PdBrCl (I-4) | r2SCAN+rVV10 | mass per unit volume: 5.18 g cm⁻³ | decomposition energy ΔE_d (compound minus competing phases): -1 meV atom⁻¹ | cohesive energy of the solid: 2.97 eV per atom
CsSiF5 (Pnma) | r2SCAN | mass per unit volume: 3.75 g cm⁻³ | cohesive energy of the solid: 4.77 eV per atom
Ca5Ir2Ge (I4/mcm) | r2SCAN | mass per unit volume: 5.30 g cm⁻³ | decomposition energy ΔE_d (compound minus competing phases): 31 meV atom⁻¹ | cohesive energy of the solid: 4.05 eV per atom | N(E_F): 0.30 per eV per atom
ZnTe (F-43m) | PBE | mass per unit volume: 5.43 g cm⁻³ | decomposition energy ΔE_d (compound minus competing phases): -430 meV atom⁻¹ | cohesive energy of the solid: 2.23 eV per atom [measured: density 5.636 g/cm³ (300 K), cohesive energy 2.4 eV per atom]
β-Pd2As | r2SCAN+rVV10 | mass per unit volume: 10.33 g cm⁻³ | decomposition energy ΔE_d (compound minus competing phases): 14 meV atom⁻¹ | cohesive energy of the solid: 4.36 eV per atom | N(E_F): 0.54 per eV per atom [measured: density 10.44 g/cm³ (β, Fe2P type (C22), X-ray density)]
Na11Ni5O16 (Cm) | r2SCAN+U | mass per unit volume: 4.07 g cm⁻³ | decomposition energy ΔE_d (compound minus competing phases): 90 meV atom⁻¹
NaSr2RhO6 (P2_1/c) | PBEsol | mass per unit volume: 5.02 g cm⁻³ | N(E_F): 0.74 per eV per atom
V2O5 (Fdd2) | r2SCAN+U | mass per unit volume: 2.37 g cm⁻³ | decomposition energy ΔE_d (compound minus competing phases): 44 meV atom⁻¹ [measured: V2O5 (Pmmn): density 3.32 g/cm³ (293 K)]
Tl4Ca3Mn2S7 (P3m1) | r2SCAN | mass per unit volume: 5.05 g cm⁻³ | decomposition energy ΔE_d (compound minus competing phases): 24 meV atom⁻¹ | cohesive energy of the solid: 3.95 eV per atom
UPt2Si2 (P4/nmm) | r2SCAN | mass per unit volume: 12.97 g cm⁻³ | decomposition energy ΔE_d (compound minus competing phases): -104 meV atom⁻¹ | cohesive energy of the solid: 6.21 eV per atom | N(E_F): 0.48 per eV per atom
NaNbO3 (R-3c) | r2SCAN | mass per unit volume: 4.19 g cm⁻³ | decomposition energy ΔE_d (compound minus competing phases): 15 meV atom⁻¹ | cohesive energy of the solid: 5.93 eV per atom [measured: NaNbO3 (orthorhombic, Pbcm): density 4.55 g/cm³]
NaLaTa2O7 (I-4m2) | r2SCAN | mass per unit volume: 6.54 g cm⁻³ | decomposition energy ΔE_d (compound minus competing phases): 58 meV atom⁻¹ | cohesive energy of the solid: 6.89 eV per atom
TlCoCl3 (Pm-3m) | r2SCAN+U | mass per unit volume: 5.22 g cm⁻³ | decomposition energy ΔE_d (compound minus competing phases): 27 meV atom⁻¹
NaCrZrF7 (Cmcm) | r2SCAN+U | mass per unit volume: 3.48 g cm⁻³ | decomposition energy ΔE_d (compound minus competing phases): 92 meV atom⁻¹
Rb3AlO3 (C2/m) | r2SCAN+rVV10 | mass per unit volume: 4.13 g cm⁻³ | decomposition energy ΔE_d (compound minus competing phases): -62 meV atom⁻¹ | cohesive energy of the solid: 4.28 eV per atom
RaPbSe2 (Fm-3m) | optB86b-vdW | mass per unit volume: 8.28 g cm⁻³ | decomposition energy ΔE_d (compound minus competing phases): 124 meV atom⁻¹
Li3AlN2 (Pn-3m) | r2SCAN | mass per unit volume: 2.51 g cm⁻³ | cohesive energy of the solid: 3.76 eV per atom [measured: Li3AlN2 (cubic, Ia-3): density 2.33 g/cm³ (experimental)]
NaLuSe2 (R-3m) | r2SCAN+rVV10 | mass per unit volume: 6.13 g cm⁻³ | decomposition energy ΔE_d (compound minus competing phases): -154 meV atom⁻¹ | cohesive energy of the solid: 4.71 eV per atom
CuFe2O2F4 (P4_2/mnm) | r2SCAN | mass per unit volume: 4.80 g cm⁻³ | decomposition energy ΔE_d (compound minus competing phases): 49 meV atom⁻¹ | cohesive energy of the solid: 4.48 eV per atom
KCdP (P6_3/mmc) | r2SCAN | mass per unit volume: 3.64 g cm⁻³ | decomposition energy ΔE_d (compound minus competing phases): -91 meV atom⁻¹ | cohesive energy of the solid: 2.25 eV per atom
Na5Ti2Cl12 (P-3) | r2SCAN+rVV10 | mass per unit volume: 2.27 g cm⁻³ | decomposition energy ΔE_d (compound minus competing phases): 39 meV atom⁻¹ | cohesive energy of the solid: 3.66 eV per atom | N(E_F): 0.50 per eV per atom
pyrite-type PbO2 (Pa-3) | PBE | mass per unit volume: 9.80 g cm⁻³ | decomposition energy ΔE_d (compound minus competing phases): 47 meV atom⁻¹ | cohesive energy of the solid: 3.81 eV per atom | N(E_F): 0.08 per eV per atom [measured: PbO2 (P42/mnm): density 9.3 g/cm³, cohesive energy 970.7 kJ/mol (298 K)]
LiSr2SiO4F (P2_1/m) | r2SCAN | mass per unit volume: 4.30 g cm⁻³ | decomposition energy ΔE_d (compound minus competing phases): 5 meV atom⁻¹ | cohesive energy of the solid: 5.72 eV per atom
ScW2Re3B4 (Pmmm) | r2SCAN | mass per unit volume: 14.74 g cm⁻³ | cohesive energy of the solid: 7.10 eV per atom | N(E_F): 0.53 per eV per atom